Task: estimate the PBEsol on rescaled r2SCAN geometries result for an isolated 1.88 nm thick (112) slab of Al₃Hf (I4/mmm, No. 139) (Al3Ti-type (D0₂₂), slab of 8 atomic layers).
Answer: electronic density of states at the Fermi energy, N(E_F) 0.373 states/(eV atom)

Q: What does HSE06 give for V_Al near the Al₀.₂₅Ga₀.₇₅N/GaN(0001) interface, with the Al₀.₂₅Ga₀.₇₅N pseudomorphic (Al₀.₂₅Ga₀.₇₅N side, 4.2 Å from interface 1, adjacent GaN (0001) with Ga polarity, 4 N bonded site) (remark: one site in one model; this method missed its lab check)?
A: The 14N isotropic hyperfine interaction at the main spin-bearing atom, charge state -1 is 18.5 MHz.

Q: What does HSE06//r2SCAN+rVV10 give for the reaction NH2(surface) + 1/2 Br2(g) → Br(surface) + 1/2 N2(g) + H2(g) on GaN (0001) face bearing NH₃ on one in four first-layer Ga atoms and NH₂ on all the others, once Br has displaced 5.7 NH₂/nm² (surface unit cell of 1.05 nm²) (remark: not checked against measurements; a rebuilt layer, which a real surface needn't reach; the polar slab has an unscreened field)?
A: The integral reaction energy at this coverage, averaged from zero coverage is -0.40 eV.

Q: What does r2SCAN give for interstitial H near the Ge(001)/Al₂O₃ interface (7.0 Å into the Ge from interface 2, lower (001) face of Ge against Al₂O₃, bonded to 2 Ge at charge +1 and to 1 Ge at charge -1) (remark: one site in one model; the same calculation in HSE06 missed its lab check)?
A: The effective correlation energy U_eff at charge state 0 is -0.33 eV.

Task: estimate the optB88-vdW//rev-vdW-DF2 result for NO adsorbate on Ni₂Al₃(101̄1), Al-terminated (remark: the same calculation in rev-vdW-DF2 missed its lab check).
Answer: adsorption energy ΔE_ads (exothermic negative) -4.31 eV and formation energy taking NH₃(g), H₂O(g) and H₂(g) as reference states -0.21 eV

Q: What does scalar-relativistic r2SCAN give for a pair of neutral Re and Tl atoms in vacuum (unrestricted formalism, lowest electronic state obtained)?
A: The ⟨S^2⟩ at 0.45 Å separation is 2.01, the ⟨S^2⟩ at 0.5 Å separation is 0.00, the ⟨S^2⟩ at 0.6 Å separation is 0.00, the ⟨S^2⟩ at 0.7 Å separation is 0.00, the ⟨S^2⟩ at 0.8 Å separation is 0.00 and the ⟨S^2⟩ at 0.9 Å separation is 0.00.

Task: estimate the HSE06 result for a lithium-on-aluminum substitution in Al₄Sb₃As (P4̄3m, No. 215) (alloy with an ordered atomic arrangement) (remark: a further charge may be stable).
Answer: most positive stable charge state 0.00 e and lowest stable defect charge state -2 e

Task: estimate the r2SCAN+rVV10 result for the band of the O-H stretch of hydrogen-bonded OH bonded to Si (one mode per cell) at the reacting site after the step B-O-H* + Hf(NMe2)4 → B-O-Hf(NMe2)3* + HNMe2 (earlier: BCl3 binds at O-H and loses Cl as HCl, then H2O replaces the grafted group's Cl with OH, releasing HCl (twice)) on α-cristobalite SiO₂(101) slab bearing 4.9 single silanols (≡Si-OH) per square nanometer of surface (1.6 nm² supercell) (remark: not checked against measurements; the product may have lower forms).
Answer: out-of-plane IR intensity per cell 150 km/mol

Task: estimate the detailed balance with unit sticking on r2SCAN+rVV10//rev-vdW-DF2 result for AlH₃ adsorbate on D0₂₃-type ZrAl₃(110), Al termination (remark: the same calculation in rev-vdW-DF2 missed its lab check on binding energies).
Answer: log10(k_d/s⁻¹) for desorption at 200 °C -8.8, log10(k_d/s⁻¹) for desorption at 300 °C -4.4 and log10(k_d/s⁻¹) for desorption at 400 °C -1.4

Q: What does ωB97X-D3(BJ) give for the reactant complex of the gas-phase insertion MoBr4 + SiCl2 → Mo(SiBrCl2)Br3 (triplet)?
A: The entropy relative to the separated reactants at 298 K and 1 bar is -156.4 J/(mol K), the additional inter-reactant Mo–Cl bond distance is 2.56 angstrom, the Mayer bond order for the additional inter-reactant Mo-Cl bond is 0.50, the net Hirshfeld charge on the first reactant moiety is 0.05 e and the summed atomic spin populations Σρ_spin of the reactant 1 fragment is 1.95.

Q: What does LAK on r2SCAN geometries give for a Zn atom (bonded to 4 O at 1.86 to 2.04 Å) in amorphous ternary oxide containing gallium and zinc in a mole ratio of 1 to 2 (pristine, quenched model 6) (remark: such values missed their lab check; a learned potential made the glass)?
A: The nuclear quadrupole coupling constant C_Q of ⁶⁷Zn is -24.0 MHz.

Task: estimate the r2SCAN with semicore states result for a Zn atom (bonded to 5 O at 1.92 to 2.27 Å) in amorphous 2:3:1 indium-gallium-zinc oxide (pristine, quenched model 8) (remark: such values missed their lab check; a learned potential made the glass; the sign means little, as η is near 1).
Answer: nuclear quadrupole coupling constant C_Q of ⁶⁷Zn 9.8 MHz

Task: estimate the B3LYP-D4/C-PCM result for the aqueous cleavage of the Si-N bond of SiF3-N(SiH3)2 (a cluster model of silicon nitride) by acid hydrolysis with H3O⁺ (2 further explicit waters, etchant at 1 mol/L, associative path) (remark: this method missed its lab check; ωB97M-V's Si-N barriers are far below those from measured etch rates).
Answer: ΔG at 25 °C from the lower to the upper of the two points defining the ωB97M-V barrier 76.2 kJ/mol

Task: estimate the r2SCAN molecular dynamics result for one impact of a neutral 25 eV Kr atom on clean (110)-oriented molybdenum surface (at normal incidence, aiming point 0.1 Å from the highest Mo atom, line of incidence 0.10 Å from surface Mo and 1.47 Å from Mo at a depth of 2.1 Å, substrate at 0 K, depths relative to the highest substrate atom, positive into the substrate) (remark: one trajectory, not a mean).
Answer: projectile KE after 1.3 fs 25.04 eV, projectile KE after 9.8 fs 25.05 eV, projectile KE after 18.4 fs 24.98 eV, projectile KE after 27 fs 23.93 eV, projectile KE after 36.4 fs 13.01 eV and projectile KE after 41 fs 3.68 eV

Q: What does r2SCAN+rVV10 with HSE06 band edges give for a chromium-on-germanium substitution in cristobalite-like GeSe₂ (I4̄2d, No. 122) (optimal growth conditions for doping, Cr at -2.11 eV and Ge at -0.9 eV on a chemical-potential scale where the pure elements are 0) (remark: not checked against measurements)?
A: The E_form at the VBM (q = -3) is 6.66 eV.

Task: estimate the harmonic transition-state theory on optB88-vdW//rev-vdW-DF2 result for the reaction O2* → 2 O* on Ru(10-15) precovered with 2.2 tmm per nm² (1.35 nm² cell, tmm: trimethylenemethane) (remark: the same calculation in rev-vdW-DF2 missed its lab check on clean surfaces' barriers; counts from the reactant's rearranged layer; the search may have missed a lower arrangement of the layer; any barrier to entering the layer is left out; no saddle was found on the path).
Answer: log10(reaction probability per collision from the gas) at 300 °C, site blocking by the layer ignored 0.0

Task: estimate the PBEsol on r2SCAN+rVV10 geometries result for LaLuO₃ crystallized in a perovskite lattice ((111) epitaxial film at a biaxial misfit strain of +2%, P21/c phase, pseudocubic axes chosen so that a ≤ b ≤ c) (remark: this method missed its lab check).
Answer: high-frequency dielectric constant along a 4.69, optical dielectric constant along the b axis 4.69 and clamped-ion dielectric constant in the c direction 4.51

Q: What does DD-r2SCAN give for a nitrogen-on-oxygen substitution in anatase TiO₂ (I4₁/amd, No. 141) (overall spin moment 0 μB when the defect charge is +5, 1 μB when it is +4) (remark: it has rearranged away from the named sites; one charge is never the lowest (negative U))?
A: The charge-state transition level (5+/4+) referenced to the VBM is 2.25 eV and the charge-state transition level (5+/4+) under the CBM is 1.72 eV.

Q: What does PBEsol give for interstitial Ni in zinc-blende InP (F-43m) (charge +1, 1 unpaired electron) (remark: its small supercell probably lowers the symmetry; from a small supercell, whose images affect the defect strongly)?
A: The shortest Ni–P interatomic distance is 2.27 angstrom, the 2nd shortest Ni-P interatomic distance around Ni is 2.31 angstrom, the 3rd shortest Ni–P interatomic distance is 2.35 angstrom, the shortest Ni–In interatomic distance is 2.66 angstrom and the Ni–In distance (2nd to 3rd nearest In atoms) is 2.72 angstrom.

Task: estimate the ωB97M-V//ωB97X-D3(BJ) result for the gas-phase reaction EtCpRh(CO)2 + HCOOH → Rh(HCOO)(CO)₂ + EtCpH (EtCpH: 1-ethylcyclopentadiene).
Answer: Eckart tunneling correction factor for the highest transition state at 100 °C 4.1, Eckart tunneling correction factor for the highest transition state at 200 °C 2.4, Eckart tunneling correction factor for the highest transition state at 300 °C 1.8 and Eckart tunneling correction factor for the highest transition state at 400 °C 1.5

Q: What does r2SCAN-D4/SMD//B3LYP-D4 give for the aqueous cleavage of the Si-Sb bond of SiH2(OH)-SbH2 (a cluster model of antimony-doped silicon) by HF with H3O⁺ (3 further explicit waters, etchant at 1 mol/L, its parts already together, associative path) (remark: this method missed its lab check)?
A: The ΔG(separated reactants → reactant complex) at 25 °C is 17.8 kJ/mol, the ΔG_TS1 referenced to the separate reactants (Si–F bond making and H transfer, T = 25 °C) is 68.0 kJ/mol, the ΔG(INT) vs. separated reactants (adduct, 25 °C) is 62.6 kJ/mol, the free energy of the second transition state (Si–Sb bond breaking and hydrogen transfer) with respect to the isolated reactants at 25 °C is 78.3 kJ/mol and the relative Gibbs energy of the post-reaction complex (25 °C, separated reactants as zero) is -63.5 kJ/mol.

Task: estimate the RPBE//r2SCAN+rVV10 result for the reaction In (adatom) + Si (top layer) → In (top layer) + Si (adatom) (an adatom's exchange into the top layer) on clean Si(001)-(2×1) under +1.5% biaxial strain (surface cell area 2.44 nm²) (remark: not checked against measurements; its electronic state is in doubt).
Answer: energy of reaction 0.89 eV

Q: What does r2SCAN on r2SCAN+rVV10 geometries give for a surface Rh atom (bonded to 9 Rh, and to Cl of the adsorbate; level with the adsorbate-free surface's top heavy atom; one of 4 alike) beside the adsorbed product of the step SiCl4 → SiCl3* + Cl* on bare (111)-oriented rhodium surface (at a coverage of 1.01/nm²) (remark: the product may have lower forms)?
A: The net Bader charge of the rhodium atom in the ground state is 0.07 e and the Bader charge on core-ionised Rh, counting the hole's positive charge is -0.05 e.

Q: What does HSE06 on r2SCAN+rVV10 geometries give for polar orthorhombic (Pca21) HfO₂ with Sc on 12.5% of the cation sites and compensating vacancies on 3.12% of the O sites (-2% biaxial strain relative to the polar phase's (111) plane, lowest-energy orientation for this phase, one Hf₂₈Sc₄O₆₂ SQS cell) (remark: not checked against measurements)?
A: The calculated bandgap (counting any defect levels) is 5.54 eV.

Task: estimate the LAK on r2SCAN geometries result for an O atom (bonded to 1 In and 2 Ga at 1.80 to 2.21 Å) in amorphous ternary oxide containing indium and gallium in a mole ratio of 1 to 2 (pristine, quenched model 6) (remark: such values missed their lab check; a learned potential made the glass; the sign means little, as η is near 1).
Answer: ¹⁷O C_Q -4.63 MHz

Task: estimate the PBEsol on HSE06 geometries result for a nitrogen monovacancy paired with a beryllium-on-boron substitution in c-BN (charge -1, spin 1/2, about Cs symmetry, nucleus: N with 4 B at 1.54 to 1.57 Å, 4.08 Å from the atom with the most spin, mean of 2 alike).
Answer: ¹⁴N Fermi contact hyperfine constant 11.0 MHz, ¹⁴N dipolar HFCC A_dip (A∥ = A_iso + 2A_dip) 1.10 MHz, quadrupolar coupling constant C_Q for nitrogen-14 0.23 MHz and net unpaired spin inside the atomic Voronoi polyhedron 0.021 electrons

Task: estimate the HSE06 result for a rhodium-on-hafnium substitution in HfZrO₄ (Pc, No. 7) (polar orthorhombic phase, Hf and Zr in alternate (001) planes, charge -2, spin 1/2, about C1 symmetry, nucleus: Zr with 7 O at 1.96 to 2.29 Å, 3.49 Å from the atom with the most spin) (remark: hardly checked against measurements for such a metal; the isotropic part lacks core polarization).
Answer: axial hyperfine parameter b of ⁹¹Zr (defined by A∥ = a + 2b) -0.41 MHz

Q: What does HSE06 give for manganese hopping between interstitial positions in monoclinic ZrO₂ (path: the lowest for long-range travel along one line, charge +2) (remark: a change of spin could lower the barrier; a rival form or path lies close; the supercell may bias an open shell's anisotropy; not checked against measurements)?
A: The lowest eigenvalue of the saddle-point elastic dipole tensor relative to the orientation-averaged ground state (positive for lattice expansion) is 3.4 eV, the ΔP_2 (ΔP_1 ≤ ΔP_2 ≤ ΔP_3), principal values of the saddle-point elastic dipole minus the orientation-averaged ground-state dipole, positive = expansive is 6.5 eV and the maximum eigenvalue of the elastic dipole difference P_saddle − ⟨P_gs⟩, with ⟨ ⟩ the average over orientations (positive = expansive) is 11.9 eV.

Q: What does rev-vdW-DF2 give for the reaction NH₃* + Cl* → NH₂* + HCl* on Sc/Si-terminated ScSi(010) (axes c < a < b) (remark: this method missed its lab check; freeing the products takes more than this barrier; the path's real top is probably higher; only an estimate, as no saddle converged; a reactant or product has no intact minimum)?
A: The energy barrier measured from the isolated adsorbed reactants is 1.81 eV.

Q: What does optB86b-vdW on r2SCAN geometries give for vacancy-assisted iron migration in HfC (Fm3̄m, No. 225) (substitutional on the C site, paired with V_C)?
A: The transition-state iron magnetic moment is 1.12 Bohr magnetons.

Q: What does r2SCAN give for Ni₂Si (Pnma, No. 62) (Co₂Si-type, b < a < c, uniaxial tension along [100], all other stress components relaxed)?
A: The Young's modulus E in the linear elastic regime is 147 GPa.

Task: estimate the HSE06 result for a phosphorus-on-silicon substitution paired with a phosphorus-on-carbon substitution in 4H-SiC (4H polytype, charge +1, spin 1/2, on the hexagonal site of C and the quasi-cubic site of Si, about Cs symmetry, nucleus: P with 3 C at 1.79 to 1.80 Å and 1 P at 2.20 Å, part of the defect and with the most spin) (remark: this charge is never the stable one; the isotropic part lacks core polarization).
Answer: ³¹P Fermi contact hyperfine constant 115 MHz and ³¹P anisotropic hyperfine coupling constant b (A∥ = a + 2b) 89.9 MHz